Computed values

With ωB97M-V/C-PCM//B3LYP-D4, we obtain for the aqueous cleavage of the Si-B bond of SiH2(OH)-BH3⁻ (a cluster model of boron-doped silicon) by HF (3 further explicit waters, etchant at 1 mol/L, direct path with no adduct) (remark: this method missed its lab check) a free energy of the pre-reaction complex with respect to the isolated reactants at 25 °C of 13.5 kJ mol⁻¹, a G(TS1) − G(separated reactants) for H transfer at 25 °C of 77.2 kJ mol⁻¹, a Gibbs energy change on forming the intermediate (bond not yet broken) from the isolated reactants at 25 °C of 23.5 kJ mol⁻¹ and a relative free energy of the product complex (PC) at 25 °C, with the sum of the isolated reactants set to zero of -91.7 kJ mol⁻¹.
Calculations on Si–O bond cleavage by HF in the low-k organosilicate cluster model Si(CH3)2(OH)-OSiH3 in aqueous solution (3 additional explicit H₂O, etchant at 1 mol L⁻¹, associative reaction path) with r²SCAN-D4/SMD//B3LYP-D4 (remark: this method missed its lab check) yield a free energy of the pre-reaction complex with respect to the isolated reactants at 25 °C of 19.2 kJ mol⁻¹, a ΔG_TS1 vs. isolated reactants (Si–F bond making plus 3 H transfers, T = 25 °C) of 73.8 kJ mol⁻¹, a relative Gibbs energy of intermediate 1 (adduct, 25 °C, separated reactants = 0) of 71.5 kJ mol⁻¹, a relative Gibbs energy of the adduct INT2 (25 °C, separated reactants as zero) of 71.4 kJ mol⁻¹ and a relative free energy of the product complex (PC) at 25 °C, with the sum of the isolated reactants set to zero of 9.5 kJ mol⁻¹.
With ωB97M-V/SMD//B3LYP-D4, we obtain for the aqueous cleavage of the Hf-O bond of Hf(OH)3-OZr(OH)3 (a cluster model of doped or mixed HfO2) by acid hydrolysis with H3O⁺ (3 further explicit waters, etchant at 1 mol/L, hydrolysis) (remark: this method missed its lab check; includes the metal's uptake of water; the metal may hold too few waters; forms with a further bridge, which can be much lower, were left out) a free energy of the pre-reaction complex with respect to the isolated reactants at 25 °C of -97.3 kJ mol⁻¹, a relative Gibbs free energy of the Hf–O cleavage TS at 25 °C (separated reactants = 0) of -37.3 kJ mol⁻¹ and a relative free energy of the product complex (PC) at 25 °C, with the sum of the isolated reactants set to zero of -82.1 kJ mol⁻¹.
Calculations on the aqueous cleavage of the Si-H bond of Si(SiH3)3-H (a cluster model of silicon) by F⁻ with NH4⁺ (explicit solvation by 3 extra waters, 1 molar etchant in preassociated form, associative channel) with ωB97M-V/SMD//B3LYP-D4 (remark: this method missed its lab check) yield a free energy of the pre-reaction complex with respect to the isolated reactants at 25 °C of 24.0 kJ mol⁻¹, a Gibbs energy of activation Δ‡G for TS1 measured from the isolated reactants (formation of the Si-F bond, 25 °C) of 70.8 kJ mol⁻¹, a ΔG(INT) vs. separated reactants (adduct, 25 °C) of 61.4 kJ mol⁻¹, a Gibbs free energy ΔG at 25 °C of the second transition state, in which the Si–H bond breaks and hydrogen is transferred, referenced to infinitely separated reactants of 100.5 kJ mol⁻¹ and a relative free energy of the product complex (PC) at 25 °C, with the sum of the isolated reactants set to zero of 6.3 kJ mol⁻¹.